Simulation summary

Within HSE, SnCaBa (Pnma) is found to have a calculated band gap of 0.63 eV.